formula; space group; method; result
tetragonal Pt9PdNi2; P4/mmm; r2SCAN; "sizes of spin moments (with spin-orbit coupling, Ni) 1.03 μB; sizes of spin moments (with spin-orbit coupling, Pd) 0.13 μB; sizes of spin moments (with spin-orbit coupling, Pt) 0.21 μB; net spin moment (with spin-orbit coupling) 3.87 μB per formula unit"
C11H14BrNO3; P21; HSE06; "computed least direct gap 5.76 eV; computed band gap with spin-orbit coupling 5.71 eV"
cubic CrCu3S4; P-43m; r2SCAN; "shear modulus 22.8 GPa; Young's modulus 58.7 GPa; Poisson ratio 0.28; density 3.95 g/cm³; hydrostatic bulk modulus 45.4 GPa; universal anisotropy index 0.33"
triclinic EuSi2O2N2; P1; r2SCAN; "electron mass (at 3° from c) 0.49 m_e; electron mass (at 17° from b) 0.64 m_e; electron mass (at 17° from the normal to the bc plane) 0.67 m_e"
rhombohedral Co7Mg3B2; R-3m; r2SCAN; net magnetic moment 0.0 μB per atom
rhombohedral Mg17Sr2; R-3m; r2SCAN; states at the Fermi level 0.46 per eV per atom
KLaP2S6; P21/c; r²SCAN+SOC; "valence spin splitting 0.00 meV; valence spin splitting coefficient α 0.00 eV Å; conduction spin splitting 0.00 meV; conduction spin splitting coefficient α 0.00 eV Å"
monoclinic Rh6NiW; C2/m; r2SCAN; states at the Fermi level 1.15 per eV per atom
tetragonal Cu2YbSr2O4Cl2; I4/mmm; r²SCAN+U; "mean Bader charge (Sr) 1.60 e; mean Bader charge (Yb) 1.98 e; mean Bader charge (Cu) 0.87 e; mean Bader charge (O) -1.32 e; mean Bader charge (Cl) -0.82 e"
CaNi2Ga9; P6/mmm; r2SCAN; bulk modulus 78 GPa
triclinic FeCoTlF6; P-1; r²SCAN+U; formation energy -2.4 eV per atom
CuFeSe4; P21/c; r2SCAN; "mean Bader charge (Cu) 0.53 e; mean Bader charge (Fe) 0.96 e; mean Bader charge (Se) -0.37 e"